Task: estimate the DFT (r2SCAN) result for a film with its surfaces parallel to the (311) planes of NiSi2 (thickness ≈ 15 Å, Ge substituted for the outermost Si).
Answer: workfunction 4.8 eV

Task: estimate the DFT (PBEsol) result for a Cs2TaBr6(0001) slab [P-3m1] (film thickness 6.3 Å).
Answer: workfunction 3.5 eV

Q: What does DFT (PBEsol) give for a Ru4Pt(10-10) slab [P63/mmc] (film thickness 9.4 Å)?
A: The workfunction is 5.1 eV.

Task: estimate the DFT (PBEsol) result for an AgCuAl(010) slab [P21/m] (film thickness 4.4 Å).
Answer: workfunction 4.7 eV

Task: estimate the hybrid DFT (HSE06) result for a PdAuAg4(100) slab [C2/m] (film thickness 12.8 Å) (remark: doubtful).
Answer: workfunction 4.1 eV

Q: What does DFT (LDA) give for a (100) film of Ta5Ga3 (about 10 Å thick, with In for the outermost Ga)?
A: The workfunction is 4.3 eV.

Task: estimate the r2SCAN+SOC result for a Nb5Pd2(100) slab [I4/mmm] (film thickness 6.6 Å).
Answer: workfunction 3.7 eV

Task: estimate the DFT (LDA) result for a ScZr2Ni2(100) slab [P4/mbm] (film thickness 10.9 Å).
Answer: workfunction 4.1 eV

Q: What does hybrid DFT (HSE06) give for the (110) surface of Ba2Zn [I4/mmm] (11.5 Å film)?
A: The workfunction is 2.5 eV.

Q: What does DFT (PBEsol) give for a LaNb2O6(110) slab [C2/m] (film thickness 11.0 Å)?
A: The workfunction is 3.4 eV.

Q: What does hybrid DFT (HSE06) give for a SrGaN(100) slab [P4/nmm] (film thickness 7.5 Å) (remark: doubtful: this k-mesh is coarse for a metal)?
A: The workfunction is 2.2 eV.

Q: What does hybrid DFT (HSE06) give for a FeNi5Ga2(100) slab [I4/mmm] (film thickness 7.3 Å) (remark: doubtful)?
A: The workfunction is 4.4 eV.

Q: What does hybrid DFT (HSE06) give for a Sc3Rh2(0001) slab [P-3m1] (film thickness 11.0 Å)?
A: The workfunction is 2.9 eV.

Task: estimate the hybrid DFT (HSE06) result for the (10-10) surface of CaC6 [R-3m] (6.2 Å film) (remark: doubtful).
Answer: workfunction 3.3 eV

Q: What does DFT (LDA) give for a GaAlGe(110) slab [F-43m] (film thickness 8.8 Å)?
A: The workfunction is 4.6 eV.

Task: estimate the DFT (PBEsol) result for the (010) surface of BaIn2Ga [Amm2] (5.0 Å film).
Answer: workfunction 3.4 eV

Q: What does LDA+SOC give for a 2D slab of TiSe2 [P63/mmc] (number of layers: 2) (remark: doubtful)?
A: The workfunction is 5.9 eV.

Q: What does AM05 give for a WCr5(110) slab [C2/m] (film thickness 11.0 Å)?
A: The workfunction is 3.7 eV.

Task: estimate the DFT (PBEsol) result for a Sc4ZrAg(110) slab [P4/mmm] (film thickness 9.0 Å).
Answer: workfunction 3.2 eV

Q: What does hybrid DFT (HSE06) give for a film with its surfaces parallel to the (001) planes of Pt2Cu (thickness ≈ 11 Å, Pd substituted for the outermost Pt)?
A: The workfunction is 5.1 eV.

Task: estimate the hybrid DFT (HSE06) result for the (010) surface of Ca3Ga2Ge2 [Immm] (8.9 Å film).
Answer: workfunction 3.5 eV

Q: What does DFT (LDA) give for a Cu3SbTe4(100) slab [I-42m] (film thickness 9.0 Å)?
A: The workfunction is 5.1 eV.

Q: What does DFT (PBEsol) give for a Rh4PtAl5(110) slab [P4/mmm] (film thickness 4.2 Å)?
A: The workfunction is 4.9 eV.

Q: What does DFT (PBEsol) give for an InGa2N2As(010) slab [Imm2] (film thickness 5.4 Å)?
A: The workfunction is 4.2 eV.